[unimolecular rate theory on PBE0-D3(BJ)] gaseous MoOBr3, 10 Pa in 100 Pa of N2 (remark: the same calculation in ωB97M-V missed its lab check on main-group rates): log10 of an upper bound on the total one-step unimolecular decomposition rate in s⁻¹ (100 °C) = -21.4, log10 of an upper bound on the total one-step unimolecular decomposition rate in s⁻¹ (200 °C) = -13.9, log10 of an upper bound on the total one-step unimolecular decomposition rate in s⁻¹ (300 °C) = -9.1, log10 of an upper bound on the total one-step unimolecular decomposition rate in s⁻¹ (400 °C) = -5.9, temperature at which an upper bound on the total one-step unimolecular decomposition rate reaches 0.01 s⁻¹ = 590 °C